Simulation summary

r2SCAN predicts that the C-C pair (C_N–C_N) in wurtzite aluminum nitride (q = 0) has a Bader charge on a single Al atom at 3.3 Å from the defect centre of 2.37 e, a N Bader charge (mean of 2 atoms, 3.5 Å from defect centre) of -2.40 e, a Bader charge on a single N atom at 3.8 Å from the defect centre of -2.40 e and a Bader charge on a single N atom at 4.4 Å from the defect centre of -2.38 e. r2SCAN on r2SCAN+rVV10 geometries predicts that a surface Al atom (bonded to 4 O, and to O of the adsorbate; 1.6 Å below the adsorbate-free surface's top heavy atom) beside intact adsorbed acetic acid on OH-terminated α-Al2O3(0001) with terminal and bridging OH densities of 5.1 and 5.1 nm⁻², respectively (at a coverage of 0.73/nm²) (remark: a bond of the surface opens) has an atoms-in-molecules (AIM) charge on Al in the ground state of 2.51 e and a net Bader charge of the core-ionized aluminum atom, core-hole charge included of 2.98 e. r2SCAN on r2SCAN+rVV10 geometries gives a surface Al atom (bonded to H and 8 Al; 0.3 Å above the adsorbate-free surface's top heavy atom) beside the adsorbed product of the step SiH4 → SiH3* + H* on bare (111)-oriented aluminum surface (at a coverage of 0.91/nm²) (remark: the product may have lower forms) an atoms-in-molecules (AIM) charge on Al in the ground state of 0.84 e and a net Bader charge of the core-ionized aluminum atom, core-hole charge included of -0.53 e.